DFT results

Q: What does B3LYP-D4/C-PCM with no outer waters give for the aqueous [Ru(C3H5NO2S)(H2O)3]⁺ ion (octahedral, doublet, ligand bound by 1 amine N, 1 carboxyl O and 1 thiol S; ligand, in any protonation state: L-cysteinate)?
A: The bond length from Ru to the ligand's carboxyl O is 2.042 Å, the bond length from Ru to the ligand's amine N is 2.074 Å, the bond length from Ru to the ligand's thiol S is 2.243 Å, the shortest bond length from Ru to water is 2.139 Å and the longest bond length from Ru to water is 2.183 Å.

Q: What does B3LYP-D4/C-PCM with no outer waters give for the aqueous [Ru(C4H3O4)(OH)(H2O)4]⁺ ion (octahedral, doublet, ligand bound by 1 carboxyl O, protonated at carboxyl O; ligand, in any protonation state: maleate)?
A: The bond length from Ru to the ligand's carboxyl O is 2.029 Å, the bond length from Ru to hydroxide is 1.923 Å, the shortest bond length from Ru to water is 2.093 Å and the longest bond length from Ru to water is 2.137 Å.